Calculated properties

Mn$_2$Se$_3$S (space group P$\bar{3}$m1) / r2SCAN+rVV10 / electron occupation of the 3d subshell per manganese atom 5.3 / normalized first moment of the occupied Mn 3d projected density of states about E$_F$ -3.70 eV / electron occupation of the 4p subshell per selenium atom 4.5 / normalized first moment of the occupied Se 4p projected density of states about E$_F$ -3.23 eV / electron occupation of the 3p subshell per sulfur atom 4.6 / normalized first moment of the occupied S 3p projected density of states about E$_F$ -3.56 eV
Na$_3$V(CO$_3$)(PO$_4$) (space group P2$_1$/m) / r2SCAN+U / electron occupation of the 2p subshell per oxygen atom 5.0 / occupied O 2p band center relative to the valence band maximum -5.61 eV
HfMnAs (space group P21/m) / r2SCAN / electron occupation of the 5d subshell per hafnium atom 3.3 / normalized first moment of the occupied Hf 5d projected density of states about E$_F$ -2.98 eV / electron occupation of the 3d subshell per manganese atom 5.8 / normalized first moment of the occupied Mn 3d projected density of states about E$_F$ -2.40 eV / electron occupation of the 4s subshell per arsenic atom 1.5 / normalized first moment of the occupied As 4s projected density of states about E$_F$ -12.77 eV
MnRh2Ga3 (space group P4/mmm) / r2SCAN / electron occupation of the 3d subshell per manganese atom 5.8 / normalized first moment of the occupied Mn 3d projected density of states about E$_F$ -2.47 eV / electron occupation of the 4d subshell per rhodium atom 8.4 / normalized first moment of the occupied Rh 4d projected density of states about E$_F$ -2.98 eV / electron occupation of the 4s subshell per gallium atom 1.0 / normalized first moment of the occupied Ga 4s projected density of states about E$_F$ -7.80 eV
YPt$_3$Ga$_2$ (space group P6$_3$/mmc) / r2SCAN / electron occupation of the 4d subshell per yttrium atom 2.0 / normalized first moment of the occupied Y 4d projected density of states about E$_F$ -3.22 eV / electron occupation of the 5d subshell per platinum atom 9.0 / normalized first moment of the occupied Pt 5d projected density of states about E$_F$ -3.81 eV / electron occupation of the 4s subshell per gallium atom 1.1 / normalized first moment of the occupied Ga 4s projected density of states about E$_F$ -7.50 eV
Zr4CN3 (space group Pm-3m) / r2SCAN / electron occupation of the 4d subshell per zirconium atom 2.5 / normalized first moment of the occupied Zr 4d projected density of states about E$_F$ -4.20 eV / electron occupation of the 2p subshell per carbon atom 3.3 / normalized first moment of the occupied C 2p projected density of states about E$_F$ -3.70 eV / electron occupation of the 2p subshell per nitrogen atom 4.2 / normalized first moment of the occupied N 2p projected density of states about E$_F$ -5.14 eV
Y3Pt7Ag2 (space group R-3m) / r2SCAN / electron occupation of the 4d subshell per yttrium atom 2.0 / normalized first moment of the occupied Y 4d projected density of states about E$_F$ -3.07 eV / electron occupation of the 5d subshell per platinum atom 9.0 / normalized first moment of the occupied Pt 5d projected density of states about E$_F$ -3.41 eV / electron occupation of the 4d subshell per silver atom 9.8 / normalized first moment of the occupied Ag 4d projected density of states about E$_F$ -5.11 eV
La$_2$CdCoO$_6$ (space group R$\bar{3}$) / r2SCAN+U / electron occupation of the 3d subshell per cobalt atom 6.9 / occupied Co 3d band center relative to the valence band maximum -3.23 eV / electron occupation of the 2p subshell per oxygen atom 4.9 / occupied O 2p band center relative to the valence band maximum -2.00 eV
BaAg$_2$SiTeSe$_3$ (space group P1) / r2SCAN+rVV10 / electron occupation of the 4d subshell per silver atom 9.9 / occupied Ag 4d band center relative to the valence band maximum -4.53 eV / electron occupation of the 5p subshell per barium atom 6.0 / occupied Ba 5p band center relative to the valence band maximum -13.98 eV / electron occupation of the 3p subshell per silicon atom 2.3 / electron occupation of the 5s subshell per tellurium atom 1.8
PtInGe (space group C2/m) / r2SCAN / electron occupation of the 4s subshell per germanium atom 1.5 / normalized first moment of the occupied Ge 4s projected density of states about E$_F$ -8.73 eV / electron occupation of the 4p subshell per germanium atom 2.6 / normalized first moment of the occupied Ge 4p projected density of states about E$_F$ -4.01 eV
SrLaMnTiO$_6$ (space group P1) / r2SCAN+U / electron occupation of the 3d subshell per titanium atom 1.9 / occupied Ti 3d band center relative to the valence band maximum -4.24 eV / electron occupation of the 2p subshell per oxygen atom 5.0 / occupied O 2p band center relative to the valence band maximum -3.29 eV
SrPd$_2$SbAs (space group I4/mmm) / r2SCAN / electron occupation of the 4s subshell per arsenic atom 1.8 / normalized first moment of the occupied As 4s projected density of states about E$_F$ -11.10 eV / electron occupation of the 4p subshell per arsenic atom 3.7 / normalized first moment of the occupied As 4p projected density of states about E$_F$ -3.51 eV
NiRhTe$_4$ (space group C2/m) / r2SCAN+rVV10 / electron occupation of the 5p subshell per tellurium atom 4.1 / normalized first moment of the occupied Te 5p projected density of states about E$_F$ -3.44 eV
TaMnRuIr (space group F$\bar{4}$3m) / r2SCAN / electron occupation of the 5d subshell per tantalum atom 3.8 / normalized first moment of the occupied Ta 5d projected density of states about E$_F$ -3.66 eV / electron occupation of the 3d subshell per manganese atom 5.5 / normalized first moment of the occupied Mn 3d projected density of states about E$_F$ -3.04 eV / electron occupation of the 4d subshell per ruthenium atom 7.4 / normalized first moment of the occupied Ru 4d projected density of states about E$_F$ -2.88 eV
NdAuSn (space group P6$_3$mc) / r2SCAN / electron occupation of the 5p subshell per tin atom 3.1 / normalized first moment of the occupied Sn 5p projected density of states about E$_F$ -2.91 eV
Mg$_2$Pt$_3$O$_8$ (space group C2/m) / r2SCAN / electron occupation of the 5d subshell per platinum atom 7.6 / occupied Pt 5d band center relative to the valence band maximum -4.04 eV / electron occupation of the 2p subshell per oxygen atom 5.0 / occupied O 2p band center relative to the valence band maximum -4.17 eV
Hf$_4$Nb$_2$Ga$_3$C$_3$ (space group C2/c) / r2SCAN / electron occupation of the 5d subshell per hafnium atom 2.9 / normalized first moment of the occupied Hf 5d projected density of states about E$_F$ -3.00 eV / electron occupation of the 4d subshell per niobium atom 4.0 / normalized first moment of the occupied Nb 4d projected density of states about E$_F$ -2.99 eV / electron occupation of the 4s subshell per gallium atom 1.2 / normalized first moment of the occupied Ga 4s projected density of states about E$_F$ -6.19 eV
Ba$_2$Pd$_2$Sn (space group C2/c) / r2SCAN / electron occupation of the 5p subshell per barium atom 6.0 / normalized first moment of the occupied Ba 5p projected density of states about E$_F$ -13.94 eV / electron occupation of the 4d subshell per palladium atom 9.5 / normalized first moment of the occupied Pd 4d projected density of states about E$_F$ -2.80 eV / electron occupation of the 5s subshell per tin atom 1.6 / normalized first moment of the occupied Sn 5s projected density of states about E$_F$ -7.28 eV
Zr$_6$Sb$_2$P (space group P$\bar{6}$2m) / r2SCAN / electron occupation of the 4d subshell per zirconium atom 3.2 / normalized first moment of the occupied Zr 4d projected density of states about E$_F$ -2.12 eV / electron occupation of the 5s subshell per antimony atom 1.4 / normalized first moment of the occupied Sb 5s projected density of states about E$_F$ -10.56 eV / electron occupation of the 5p subshell per antimony atom 3.6 / normalized first moment of the occupied Sb 5p projected density of states about E$_F$ -3.94 eV
Ta$_2$FeCo$_9$ (space group P4/mmm) / r2SCAN / electron occupation of the 5d subshell per tantalum atom 4.1 / normalized first moment of the occupied Ta 5d projected density of states about E$_F$ -3.41 eV / electron occupation of the 3d subshell per iron atom 6.7 / normalized first moment of the occupied Fe 3d projected density of states about E$_F$ -3.03 eV / electron occupation of the 3d subshell per cobalt atom 7.8 / normalized first moment of the occupied Co 3d projected density of states about E$_F$ -2.35 eV
Mn$_6$ZnGe$_6$ (space group P6/mmm) / r2SCAN / electron occupation of the 4p subshell per germanium atom 3.0 / normalized first moment of the occupied Ge 4p projected density of states about E$_F$ -3.76 eV
Y$_3$Ni$_4$In$_4$ (space group Immm) / r2SCAN / electron occupation of the 5p subshell per indium atom 2.3 / normalized first moment of the occupied In 5p projected density of states about E$_F$ -2.95 eV
YCu2Sb2 (space group Cmcm) / r2SCAN / electron occupation of the 4d subshell per yttrium atom 2.2 / normalized first moment of the occupied Y 4d projected density of states about E$_F$ -2.82 eV / electron occupation of the 3d subshell per copper atom 9.8 / normalized first moment of the occupied Cu 3d projected density of states about E$_F$ -3.11 eV / electron occupation of the 5s subshell per antimony atom 1.6 / normalized first moment of the occupied Sb 5s projected density of states about E$_F$ -9.77 eV
Sc4Rh2PdAg (space group R-3m) / r2SCAN / electron occupation of the 3d subshell per scandium atom 1.8 / normalized first moment of the occupied Sc 3d projected density of states about E$_F$ -2.37 eV / electron occupation of the 4d subshell per rhodium atom 8.5 / normalized first moment of the occupied Rh 4d projected density of states about E$_F$ -2.68 eV / electron occupation of the 4d subshell per palladium atom 9.3 / normalized first moment of the occupied Pd 4d projected density of states about E$_F$ -3.90 eV
Mg$_3$VN$_3$ (space group Cmcm) / r2SCAN / electron occupation of the 3d subshell per vanadium atom 3.5 / occupied V 3d band center relative to the valence band maximum -3.29 eV / electron occupation of the 2p subshell per nitrogen atom 4.6 / occupied N 2p band center relative to the valence band maximum -3.75 eV
LiCe5S8 (space group I-4) / r2SCAN / electron occupation of the 5d subshell per cerium atom 1.7 / electron occupation of the 4f subshell per cerium atom 1.2 / occupied Ce 4f band center relative to the valence band maximum -0.30 eV / electron occupation of the 3p subshell per sulfur atom 4.6 / occupied S 3p band center relative to the valence band maximum -3.16 eV
Ba3NiZn2 (space group Pnma) / r2SCAN / electron occupation of the 5p subshell per barium atom 6.0 / normalized first moment of the occupied Ba 5p projected density of states about E$_F$ -14.32 eV / electron occupation of the 3d subshell per nickel atom 9.2 / normalized first moment of the occupied Ni 3d projected density of states about E$_F$ -1.48 eV / electron occupation of the 3d subshell per zinc atom 10 / normalized first moment of the occupied Zn 3d projected density of states about E$_F$ -7.35 eV
lead bromochloride (PbBrCl) (space group Pnma) / r2SCAN+rVV10 / electron occupation of the 6s subshell per lead atom 2.0 / occupied Pb 6s band center relative to the valence band maximum -5.95 eV / electron occupation of the 6p subshell per lead atom 1.3 / electron occupation of the 4p subshell per bromine atom 5.4 / occupied Br 4p band center relative to the valence band maximum -1.06 eV / electron occupation of the 3p subshell per chlorine atom 5.5
ZnCr(BO$_3$)$_2$ (space group R$\bar{3}$) / r2SCAN+U / electron occupation of the 3d subshell per zinc atom 9.9 / occupied Zn 3d band center relative to the valence band maximum -4.26 eV / electron occupation of the 3d subshell per chromium atom 3.9 / occupied Cr 3d band center relative to the valence band maximum -3.08 eV / electron occupation of the 2p subshell per boron atom 1.0 / occupied B 2p band center relative to the valence band maximum -5.23 eV
C16H11Cl7CoN3 (space group P-1) / r2SCAN+rVV10 / electron occupation of the 3d subshell per cobalt atom 7.4 / occupied Co 3d band center relative to the valence band maximum -1.34 eV / electron occupation of the 2p subshell per carbon atom 2.7 / occupied C 2p band center relative to the valence band maximum -5.40 eV / electron occupation of the 2p subshell per nitrogen atom 3.4 / occupied N 2p band center relative to the valence band maximum -5.40 eV
PbY$_2$I$_2$ (space group P$\bar{3}$m1) / r2SCAN+rVV10 / electron occupation of the 6s subshell per lead atom 1.5 / occupied Pb 6s band center relative to the valence band maximum -8.52 eV / electron occupation of the 6p subshell per lead atom 3.3 / occupied Pb 6p band center relative to the valence band maximum -1.42 eV / electron occupation of the 4d subshell per yttrium atom 1.9 / electron occupation of the 5p subshell per iodine atom 5.3
Sc$_5$Mg$_4$Zn (space group P4/mmm) / r2SCAN / electron occupation of the 3d subshell per scandium atom 2.1 / normalized first moment of the occupied Sc 3d projected density of states about E$_F$ -1.00 eV / electron occupation of the 3d subshell per zinc atom 9.9 / normalized first moment of the occupied Zn 3d projected density of states about E$_F$ -7.14 eV